Simulation summary

ωB97X-D3(BJ) predicts that gaseous Hf(OiPr)4⁻ (doublet, anion of: tetraisopropoxohafnium) (remark: the ion is at best metastable) has a Hirshfeld atomic charge of Hf of 0.53 e, a least positive Hirshfeld charge on one isopropoxo ligand of -0.39 e, a most positive Hirshfeld charge on one isopropoxo ligand of -0.37 e, an integrated spin density on the Hf atom (Hirshfeld partitioning) of 0.87 and a Hirshfeld spin population on each isopropoxo ligand of 0.03.

DD-r2SCAN predicts that Pt on Si's site in α-quartz SiO2 (P3221) (in its lowest form at each charge) (remark: the spin is unsure; not checked against measurements) has a donor level (+/0) above E_v of 2.58 eV, a pressure coefficient of the (+1/0) transition level relative to the valence band maximum of 172 meV/GPa and a linear pressure coefficient of E_CBM − ε(+1/0) of -43 meV/GPa.

DFT (r2SCAN) gives an O atom (bonded to 1 In and 3 Zn; 3.34 Å from the defect) at interstitial H (charge +1; as a hydroxyl; nearest metals In at 2.6 Å, In at 2.7 Å, In at 2.8 Å, Ga at 2.8 Å and In at 2.9 Å) in amorphous 3:1:2 indium-gallium-zinc oxide (remark: not checked against measurements; a learned potential made the glass; without the cell's charged background, about 0.2 eV higher per unit of positive charge; with the core hole its sign may differ) an initial-state contribution to the O 1s binding energy shift from the average over O atoms in the defect-free film of 0.39 eV and a defect-induced initial-state shift in the O 1s binding energy of the same atom of 0.04 eV.

r2SCAN+rVV10 gives a slab model of the tetragonal HfO2 (100) surface (P42/nmc, free-standing, 8 cation layers) (orientation given for a 3.6 × 3.6 × 5.2 Å bulk cell, each surface carrying 3 adsorbed HCl per 37 Å²) (remark: not checked against measurements; rough, as the bare film leaves this phase) an average adsorption energy E_ads per HCl molecule, referenced to the clean slab (negative if favourable) of -1.484 eV.